Computed values

crystal  symmetry  case  theory  high-energy cut-off of the phonon spectrum [meV]
alpha-quartz GeO2  P3121  electrons  PBEsol on HSE06 bands  118
Sc2RuAg  P4/mmm  -  DFT-r2SCAN  36
perovskite-type ScRh3B  -  -  DFT-r2SCAN  87
Cu6Sn5  C2/c, No. 15  -  DFT-PBEsol  29
ordered In0.5Ga0.5N  Pmc21, No. 26  holes  PBEsol on HSE06 bands + SOC  85
C15 HfW2  Fd-3m  -  DFT-r2SCAN  33
Zr2CN  P4/mmm, No. 123  -  DFT-r2SCAN  82
Sc3Sb2Te  Immm, No. 71  -  DFT-r2SCAN  28